Calculated properties

| compound | space group | system | theory | nearest-neighbour distance d_NN of Sc (neighbour: C), charge 0 [Å] | magnitude of the Sc displacement from its lattice site for defect charge 0 [Å] | nearest-neighbour distance d_NN of Sc (neighbour: C), charge -1 [Å] | magnitude of the Sc displacement from its lattice site for defect charge -1 [Å] |
|---|---|---|---|---|---|---|---|
| 4H-CSi | P63mc | scandium on the silicon site, on the 2a site with 4 C neighbours at a mean 1.88 Å | HSE | 2.09 | 0.16 | 2.10 | 0.07 |